DFT results

CrMnO4V (Imma, no. 74) by r2SCAN+U (remark: the magnetic order is undecided) → largest atom-resolved magnetic moment 4.02 μB, μ_0M_s 0.15 T, lowest energy among non-FM spin configurations, referenced to FM -27 meV per magnetic atom
Ba3Lu2O6 (R-3c, no. 167) by r²SCAN → volumetric mass density 7.49 g/cc, E_hull (compound itself excluded from the hull) 12 meV/atom, cohesion energy 6.17 eV/atom